DFT results

amorphous 3:2:1 indium-gallium-zinc oxide, In atom (bonded to 5 O; to 6 O without the defect; 2.14 Å from the defect) at an O vacancy (charge 0; the missing O was bonded to 4 In; nearest metals In at 1.7 Å, In at 2.1 Å, In at 2.1 Å, In at 2.3 Å and Ga at 3.3 Å) / r²SCAN (remark: such values missed their lab check, which had only other elements; a learned potential made the glass) / quadrupole coupling C_Q of ¹¹⁵In: 227 MHz / field-gradient asymmetry η: 0.05
low quartz (O$_2$Si), rhenium incorporated on the silicon sublattice, charge +1, spin 1, about C2 symmetry, nucleus: Si with 4 O at 1.60 to 1.66 Å, 3.21 Å from the atom with the most spin, mean of 2 alike / HSE / net spin on the atom (in its Voronoi cell): 0.009 electrons / net s spin on the atom (in its PAW sphere): 0.002 electrons / net p spin on the atom (in its PAW sphere): 0.004 electrons / net d spin on the atom (in its PAW sphere): 0.003 electrons
gas-phase ion-pair formation e⁻ + MnCp(CO)(OH2) → Mn(CO)(OH2)⁺ + Cp⁻ + e⁻ / B2GP-PLYP-D3(BJ)//ωB97X-D3(BJ) (remark: not checked against measurements; a ground state's spin is unsure; spin-contaminated) / thermochemical threshold energy at 0 K: 7.07 eV
V_Si near the interface of SiO$_2$ on the 4H polytype of SiC, (11-20) face, 3.8 Å into the 4H-SiC from interface 1, at a site bonded to 4 C, Fermi level at the VBM of 4H-SiC, against Si / HSE (remark: one site in one model; not checked against measurements) / formation energy (charge -1): 9.41 eV / formation energy (charge -2): 11.81 eV / formation energy (charge -3): 14.70 eV / formation energy (charge -4): 18.11 eV
surface-hydroxylated m-HfO$_2$(-111) (2.3 OH_t and 2.3 OH_br per nm²), O atom (bonded to N, and to Hf of the surface) of intact adsorbed Co(CO)3(NO), coverage 0.76 per nm² / r²SCAN+rVV10 (remark: a bond of the surface opens) / bond length O-N: 1.20 Å / bond length O-Hf (to the surface): 2.52 Å / height above the adsorbate-free surface's top heavy atom: 0.7 Å
zincblende GaP (space group F-43m, No. 216), defect pair of the gallium vacancy and tellurium incorporated on the phosphorus sublattice, charge +1, spin 3/2, about C3v symmetry, nucleus: P with 4 Ga at 2.36 to 2.37 Å, 3.79 Å from the atom with the most spin, mean of 3 alike / PBEsol on HSE06 geometries (remark: the ground state is unsure; not a gapped ground state in this method; the isotropic part lacks core polarization; in a test radical the isotropic part was over 25% off the all-electron value) / isotropic ³¹P hyperfine coupling a: 13.2 MHz / axial ³¹P hyperfine coupling b (A∥ = a + 2b): 6.34 MHz
N on Si's site near the interface of nitrided SiO2 on Si(001), 4.2 Å into the Si from interface 1 / TASK (remark: one site in one model; shallow levels aren't counted) / stable charge with the Fermi level at the VBM of Si: 0.00 e / stable charge with the Fermi level at the CBM of Si: -1 e
adlayer of iPr-amd on Al/Cu-terminated θ-CuAl2(101), 1.88 nm² cell, iPr-amd: N,N'-diisopropylacetamidinate / optB88-vdW//rev-vdW-DF2 (remark: not checked against measurements; the surface itself rearranges; at best metastable in rev-vdW-DF2; may be far too high, as forms that rebuild the surface were set aside) / mean formation energy per adsorbate (2.7 per nm², against CH4(g), NH3(g) and H2(g)): 6.31 eV
the reaction RhH(CO)4* → Rh(CO)4* + H* on Rh(111) precovered with 7.9 CO per nm², 1.01 nm² cell / harmonic transition-state theory on RPBE//rev-vdW-DF2 (remark: only an estimate, as no saddle converged; may be too fast, as any rise to the separated fragments isn't counted) / log10 of the reaction probability per collision from the gas (300 °C, if the layer doesn't block it): -8.0
(100) LiF surface, reaction Li* + F* + NH3(g) → Li(NH2)* + HF(g) at a top Li atom (originally bonded to 5 F), 1.18 nm² cell / r²SCAN+rVV10 (remark: not checked against measurements) / reaction energy of the ligand's uptake: 2.32 eV
rutile SnO2 (space group P42/mnm), Ga on Sn's site next to Sb on Sn's site, charge +1, spin 1/2, about Cs symmetry, nucleus: O with 1 Ga at 2.16 Å and 2 Sn at 2.18 to 2.21 Å, with the most spin / HSE / isotropic ¹⁷O hyperfine coupling a: -53.0 MHz / axial ¹⁷O hyperfine coupling b (A∥ = a + 2b): -132 MHz / quadrupole coupling eQVzz/h of ¹⁷O: -13.3 MHz / field-gradient asymmetry η: 0.16 / net spin on the atom (in its Voronoi cell): 0.901 electrons / net s spin on the atom (in its PAW sphere): 0.013 electrons
[MoOCl$_2$(OH)$_3$]²⁻(aq), distorted octahedral, doublet / B3LYP-D4/C-PCM with no outer waters / highest harmonic wavenumber: 3825 cm-1
otherwise chlorine-terminated Ge(001) 2x1 surface, reaction F* + H* → HF(g) (recombinative desorption) at the two atoms of one dimer (Ge-F and Ge-H), 2.56 nm² cell / r²SCAN+rVV10 / F-H distance at the transition state (a bond that the reaction forms): 1.23 Å / Ge-H distance at the transition state (a bond that the reaction breaks): 1.82 Å / Ge-F distance at the transition state (a bond that the reaction breaks): 1.97 Å / lower bound on the transition state's imaginary frequency: 1116 cm-1
GaF$_3$ (01-12) with one GaF$_3$ unit added, reaction Ga* + 3 F* + CH3OH(g) → GaF2(OCH3)(g) + HF(g) at the added Ga atom (originally bonded to 6 F), 2.01 nm² cell / HSE06-D3(BJ)//r²SCAN+rVV10 (remark: r2SCAN+rVV10 missed its lab check on which materials etch) / overall reaction energy per atom removed: 2.68 eV
amorphous 1:4:1 indium-gallium-zinc oxide, O atom (bonded to 1 In and 2 Ga at 1.85 to 2.10 Å), defect-free, quenched sample 6 / r²SCAN (remark: such values missed their lab check; a learned potential made the glass) / quadrupole coupling C_Q of ¹⁷O: 6.18 MHz / field-gradient asymmetry η: 0.11
formation of Ir(CO)$_4$ and NH$_3$ from IrH(CO)$_4$ and NH$_2$ via gas-phase abstraction / transition-state theory with Eckart tunneling on PBE0-D3(BJ)//ωB97X-D3(BJ) (remark: not checked against measurements; overstated, as the saddle lies below the reactants; strong spin-orbit coupling is left out) / log10 of the rate constant in cm³ molecule⁻¹ s⁻¹ (100 °C, high-pressure limit): -12.0 / log10 of the rate constant in cm³ molecule⁻¹ s⁻¹ (200 °C, high-pressure limit): -12.1 / log10 of the rate constant in cm³ molecule⁻¹ s⁻¹ (300 °C, high-pressure limit): -12.2 / log10 of the rate constant in cm³ molecule⁻¹ s⁻¹ (400 °C, high-pressure limit): -12.2
non-crystalline In-Ga oxide of metal composition In:Ga = 2:1, O atom (bonded to 4 In at 2.16 to 2.30 Å), defect-free, quenched sample 6 / r²SCAN (remark: such values missed their lab check; a learned potential made the glass) / quadrupole coupling C_Q of ¹⁷O: 4.32 MHz / field-gradient asymmetry η: 0.20
HfO$_4$Zr (space group Pc, No. 7), defect pair of the oxygen vacancy and gallium incorporated on the hafnium sublattice, on the O site with 2 Hf + 1 Zr neighbours at a mean 2.11 Å, net spin 1 μB at charge +2 and 0 μB at charge +1 / HSE / mass-weighted displacement ΔQ between the charge states (+2/+1): 3.38 amu^½ Å / largest displacement of an atom between the charge states (+2/+1): 0.27 Å
amorphous 1:1:2 indium-gallium-zinc oxide, O atom (bonded to 2 In and 2 Zn; 3.36 Å from the defect) at interstitial H (charge +1; as a hydroxyl; nearest metals Zn at 2.5 Å, Zn at 2.5 Å, In at 2.7 Å, In at 2.7 Å and In at 2.7 Å) / HSE06 on r²SCAN geometries (remark: such values missed their lab check; a learned potential made the glass; includes a lasting rearrangement of the glass) / quadrupole coupling C_Q of ¹⁷O: -3.41 MHz
vapor-phase SiF$_2$ insertion into a bond of MoOCl$_3$ producing MoO(SiClF$_2$)Cl$_2$ / ωB97X-D3(BJ) / Hirshfeld charge on the Mo in the product: 0.65 e / Hirshfeld charge on the Si in the product: 0.35 e
bixbyite In$_2$O$_3$ (space group Ia-3, No. 206), defect pair of magnesium incorporated on the indium sublattice and germanium incorporated on the indium sublattice, charge +1, spin 1/2, on the In site with 6 O at a mean 2.18 Å and the In site with 6 O at a mean 2.19 Å, about C1 symmetry, nucleus: In with 6 O at 2.16 to 2.32 Å, 2.32 Å from the atom with the most spin / HSE (remark: a lower, rearranged state exists; the isotropic part lacks core polarization) / isotropic ¹¹⁵In hyperfine coupling a: -55.5 MHz / axial ¹¹⁵In hyperfine coupling b (A∥ = a + 2b): -2.10 MHz
non-crystalline In-Zn oxide of metal composition In:Zn = 5:1, In atom (bonded to 6 O at 2.03 to 2.55 Å), defect-free, quenched sample 3 / r²SCAN (remark: such values missed their lab check, which had only other elements; a learned potential made the glass) / quadrupole coupling C_Q of ¹¹⁵In: -239 MHz / field-gradient asymmetry η: 0.55
AlOs (space group Pm-3m, No. 221), vacancy-assisted iron migration, on Os's site, paired with a vacancy of Os / RPBE on r²SCAN geometries (remark: not checked against measurements) / solute-vacancy binding energy (positive if they attract): 0.09 eV
antipolar orthorhombic (Pbca) ZrO2 with Sc on 12.5% of the cation sites and compensating vacancies on 3.12% of the O sites, clamped to the polar phase's (111) plane at 0% biaxial strain, in its own lowest orientation, one quasi-random Zr28Sc4O62 cell / r²SCAN+rVV10 / mean Bader charge of Sc: 2.12 e / mean Bader charge of Zr: 2.68 e / mean Bader charge of O: -1.35 e
the reaction Ru(EtCp)2* → Ru(EtCp)* + (EtCp)* on Al/Ru-terminated RuAl(110) / rev-vdW-DF2 (remark: this method puts whole depositions too far uphill) / reaction energy (each species adsorbed separately): -1.84 eV
w-AlN, defect pair of a native nitrogen interstitial and hafnium incorporated on the aluminum sublattice, charge +1, spin 1/2, about C1 symmetry, nucleus: N with 1 N at 1.34 Å, 1 Al at 1.80 Å and 1 Hf at 2.05 Å, part of the defect and with the most spin / r²SCAN on HSE06 geometries / quadrupole coupling eQVzz/h of ¹⁴N: -4.21 MHz / net spin on the atom (in its Voronoi cell): 0.547 electrons
the reaction MoOCl4* → MoCl4* + O* on Si-terminated tetragonal MoSi2(112) precovered with 16.9 Si per nm², 1.24 nm² cell / harmonic transition-state theory on optB88-vdW//rev-vdW-DF2 (remark: the same calculation in rev-vdW-DF2 missed its lab check on clean surfaces' barriers; the layer has a lower arrangement that the search missed; the surface itself rearranges; counts from the reactant's rearranged layer; only an estimate, as no saddle converged) / log10 of the reaction probability per collision from the gas (300 °C): 0.0
one Sc atom on suspended single-layer 1H-WSe$_2$ with a vacancy cluster of one W plus three nearest-neighbour Se atoms, cut from the top face / rev-vdW-DF2 on r²SCAN+rVV10 geometries (remark: not checked against measurements; leaving the opening costs more) / barrier to pass through the sheet from where it lands (from above): 0.48 eV / barrier to pass through the sheet from where it lands (from below): 0.11 eV
one Zr atom on free-standing monolayer GaSe with one Se vacancy in the upper face / r²SCAN+rVV10 (remark: this method missed its lab check) / energy relative to the free atom (at the transition state for passing through): -2.63 eV / energy relative to bulk Zr (at the transition state for passing through): 3.33 eV / energy relative to an adatom on the pristine sheet (at the transition state for passing through): 2.04 eV
non-crystalline In-Ga oxide of metal composition In:Ga = 1:2, O atom (bonded to 1 In and 2 Ga; 3.00 Å from the defect) at an O vacancy (charge 0; the missing O was bonded to 1 In and 3 Ga; nearest metals Ga at 1.6 Å, Ga at 1.7 Å, Ga at 2.3 Å, In at 2.7 Å and Ga at 3.2 Å) / LAK on r²SCAN geometries (remark: such values missed their lab check; a learned potential made the glass) / quadrupole coupling C_Q of ¹⁷O: 4.81 MHz
a shorted capacitor of polar (Pca21) Hf0.5Zr0.5O2 (001) between N-ended TiN(111) electrodes, 8 cation planes thick, ordered alloy, rock-salt TiN strained to fit the film, abrupt single-domain model, polarization counted from cubic fluorite, with 1/2 O added and 1/2 H added for each outermost cation at its top interface, polarized away from the top interface / RPBE on r²SCAN+rVV10 geometries (remark: not checked against measurements; an electrode reconstructed; an electrode reconstructed in the reference capacitor) / shift of the top interface's electron barrier from the stoichiometric interface's: 0.53 eV
reduced-density amorphous InGaZnO$_4$ (ρ = 5.24 g cm⁻³), O atom (bonded to 2 In and 2 Zn; 3.01 Å from the defect) at an O vacancy with one H 3.9 Å away (charge -1; as H on metal; the missing O was bonded to 2 In and 1 Ga; the metals nearest to the vacant site are In at 1.6 Å, In at 2.0 Å, In at 2.9 Å, In at 3.5 Å and Ga at 3.5 Å) / LAK on r²SCAN geometries (remark: such values missed their lab check; a learned potential made the glass; metals trap two of the electrons, and in HSE06 such forms are almost never as stable as charge +1) / quadrupole coupling C_Q of ¹⁷O: 3.53 MHz